First-principles data

Compound & Space group & Method & Remark & Result \\
\hline
orthorhombic AlZnAuTi & Pmmm, #47 & r²SCAN & - & modulus of the Ti atomic spin moment with SO coupling 0.53 μ_B \\
In3VCl6 & P21/c & r2SCAN+U+rVV10 & - & ΔE$_{hull}$ 86 meV atom⁻¹; theoretical density 3.83 g/cm^3 \\
orthorhombic AlGaCuZr & Pmmm, #47 & r²SCAN & - & wavelength of the dip in R(λ) 570 nm; minimum reflectance of the dip 44 % \\
monoclinic Bi$_2$AuRb$_3$ & C2/c, #15 & r2SCAN+rVV10 & - & volume per atom 39.1 Å³ per atom \\
rhombohedral Zn$_{12}$Ni$_5$Ca$_2$ & R$\bar{3}$m, #166 & r²SCAN & - & Ca-3d N(E$_F$) per eV per Ca atom 0.55; Ni-3d N(E$_F$) per eV per Ni atom 0.71; Zn-3d N(E$_F$) per eV per Zn atom 0.010 \\
Li3DySe3 & R-3 & HSE06 & 4f levels left out & calculated energy gap 3.40 eV \\
hydrodresserite (BaAl$_2$(CO$_3$)$_2$(OH)$_4$·3H$_2$O) & - & r2SCAN+rVV10 & - & B/G 1.98; longitudinal sound velocity 5.24 km s⁻¹; transverse wave speed c$_T$ 2.88 km s⁻¹; average sound velocity 3.21 km s⁻¹; T$_{Debye}$ 464 K; theoretical minimum κ$_L$ 1.4 W/m-K \\
orthorhombic Mg$_3$Ca$_5$ & Cmmm, #65 & r²SCAN & - & C$_{44}$ 5.5 GPa; C$_{55}$ 24.7 GPa; C$_{66}$ 22.5 GPa \\
SmCuIn & P-62m & r²SCAN & - & Sm-5d N(E$_F$) per eV per Sm atom 0.78; Cu-3d N(E$_F$) per eV per Cu atom 0.079; In-5s N(E$_F$) per eV per In atom 0.021; In-5p N(E$_F$) per eV per In atom 0.43 \\
orthorhombic ZnGdTlS$_3$ & Cmcm, #63 & r2SCAN+rVV10 & - & effective mass of holes in the c direction 0.78 m₀; a-axis hole mass m$_h$,a 0.84 m₀; m$_h$* along b 1.9 m₀ \\
orthorhombic Al$_6$Ag$_6$Y & Immm, #71 & r²SCAN & - & main component V$_{zz}$ of the EFG tensor at Y -1.31 ×10²¹ V/m²; asymmetry parameter of the electric field gradient at Y 0.68 \\
monoclinic Sn$_2$Ga$_2$In$_3$ & C2/m, #12 & r²SCAN & - & Re ε$_r$ at 633 nm wavelength -38; Im(ε) at 633 nm 29 \\
trigonal MoScAcO$_6$ & P312, #149 & r²SCAN & - & electron occupation of the 3d subshell per scandium atom 1.2; centroid of the occupied Sc 3d PDOS (E$_{VBM}$ = 0) -2.43 eV; electron occupation of the 6d subshell per actinium atom 0.9; centroid of the occupied Ac 6d PDOS (E$_{VBM}$ = 0) -2.60 eV; electron occupation of the 5f subshell per actinium atom 0.4; centroid of the occupied Ac 5f PDOS (E$_{VBM}$ = 0) -1.88 eV \\
orthorhombic La$_3$Sb$_2$S & Fddd, #70 & r2SCAN+rVV10 & - & mean atoms-in-molecules (AIM) basin volume for La 24.0 Å^3; mean atoms-in-molecules (AIM) basin volume for Sb 42.7 Å^3; mean atoms-in-molecules (AIM) basin volume for S 31.7 Å^3 \\
tetragonal Fe$_5$VSc$_2$B$_2$ & P4/mbm, #127 & r²SCAN & - & electron occupation of the 3d subshell per scandium atom 2.0; DOS-weighted average of E − E$_F$ over occupied Sc 3d states -2.30 eV; electron occupation of the 3d subshell per vanadium atom 3.9; DOS-weighted average of E − E$_F$ over occupied V 3d states -2.20 eV; electron occupation of the 3d subshell per iron atom 6.8; DOS-weighted average of E − E$_F$ over occupied Fe 3d states -2.63 eV \\
Ra3PoSe2 & P-3m1 & r2SCAN shifted to the HSE06 gap+SOC & - & index of refraction at 589 nm for light polarized perpendicular to the c-axis 2.67; n (E ∥ c, λ = 589 nm) 2.65 \\